r2SCAN with HSE06 band edges run on stillwellite-type LaSiBO5 (P31), Al replacing Si (AlSi) (remark: further charges may be stable) finished: unpaired electrons (charge 0) = 1, unpaired electrons (charge -1) = 0.00